r2SCAN+rVV10 run on C₅H₆N₂O₄ in C2/c finished: stiffness matrix element C44 = 3.3 GPa, stiffness matrix element C55 = 6.5 GPa, stiffness matrix element C66 = 7.4 GPa, stiffness matrix element C15 = 0.4 GPa, stiffness matrix element C25 = -2.5 GPa, stiffness matrix element C35 = -0.8 GPa
r2SCAN+rVV10 run on La₆As₃TeSe₂ in C2/m finished: stiffness matrix element C11 = 159 GPa, stiffness matrix element C12 = 23.1 GPa, stiffness matrix element C13 = 28.3 GPa, stiffness matrix element C22 = 122 GPa, stiffness matrix element C23 = 68.2 GPa, stiffness matrix element C33 = 115 GPa
r2SCAN+rVV10 run on BaCoZnP in P4/nmm (remark: elastically unstable) finished: stiffness matrix element C11 = 104 GPa, stiffness matrix element C12 = 21.4 GPa, stiffness matrix element C13 = 33.7 GPa, stiffness matrix element C33 = 83.0 GPa, stiffness matrix element C44 = -2.8 GPa, stiffness matrix element C66 = 39.1 GPa
r2SCAN run on Er₃Os in Pnma finished: stiffness matrix element C11 = 115 GPa, stiffness matrix element C12 = 56.0 GPa, stiffness matrix element C13 = 61.1 GPa, stiffness matrix element C22 = 116 GPa, stiffness matrix element C23 = 44.8 GPa, stiffness matrix element C33 = 107 GPa